First-principles data

formula  space group  case  functional  remark  result
PbRuO3  Pm-3m  -  DFT-PBEsol  doubtful  magnetic moment per atom 0.3 μ_B/atom
intermetallic LaRh₃Ga₂  P6/mmm  -1% biaxial strain in the (0001) plane  DFT-PBEsol  doubtful: the k-mesh, or the interpolation on it, may be too coarse  DOS near E_F (about ±0.2 eV) 0.607 states/eV per atom
YMoSe₃ (yttrium molybdenum selenide)  P3m1  +1.5% uniaxial strain along [11-20], other dimensions held  DFT (LDA)  -  DOS near E_F (about ±0.2 eV) 0.905 states/eV per atom; maximum local spin moment 0.000 μ_B
V₂AsPO₈  I4̄  -  LDA+U  -  calculated bandgap 2.1 eV
HfSnS4  P2/m  -  DFT-HSE06  -  calculated bandgap 0.8 eV
ordered ZnSe₀.₅Te₀.₅  P6̄m2  -  MACE-MPA-0 (machine-learned potential)  -  shear modulus (VRH average) 8.58 GPa; Young's modulus E in the Hill approximation 24.60 GPa; single-crystal elastic constant C11 73.60 GPa; single-crystal elastic constant C12 58.53 GPa; single-crystal elastic constant C13 45.70 GPa; single-crystal elastic constant C33 116.2 GPa
SrCaC2O6  Pmc21  +2.25% biaxial strain in the (001) plane  CHGNet 0.3.0 (machine-learned potential)  -  E(ε) − E(0) 3.131 meV/atom; ⟨σ_∥⟩ (tension positive) 1.708 GPa
MoVS₄ (molybdenum vanadium sulfide)  -  nanosheet, +2% uniaxial strain in its plane, at right angles to a shortest lattice vector  WC  -  calculated bandgap 0.0 eV
intermetallic RuFe₂Pd  P4/mmm  +0.75% biaxial strain in the (100) plane  DFT-PBEsol  not the ground state  DOS near E_F (about ±0.2 eV) 1.573 states/eV per atom; near-E_F spin polarization -26.75 %; maximum local spin moment 2.796 μ_B; E(ε) − E(0) 0.276 meV/atom; ⟨σ_∥⟩ (tension positive) 0.500 GPa
ordered CoSi₀.₂₅Ge₀.₇₅  R3  +3% biaxial strain in the (0001) plane  PET-OMat-S (machine-learned potential)  -  volume 13 Å³ per atom
ordered Mg₀.₅Zn₀.₅O  Fd3̄m  -  SevenNet-l3i5 (machine-learned potential)  -  volume 10 Å³ per atom
intermetallic In₂AlBi₃  P3m1  -  DFT-r2SCAN  -  volume 36 Å³ per atom